Computed values

ZnPt3O6 (space group No. 65) was studied in r2SCAN meta-GGA, where its formation enthalpy equals -0.9 eV/atom.
Within r2SCAN meta-GGA, SrNiIrSb2 (space group P4/nmm) is found to have a formation enthalpy of -0.6 eV/atom.
Ga2TeSe2 (space group No. 109) was studied in HSEsol, where its formation enthalpy equals -0.6 eV/atom.
Th2O2NH (space group P-4m2) was studied in r2SCAN meta-GGA, where its formation enthalpy equals -2.8 eV/atom.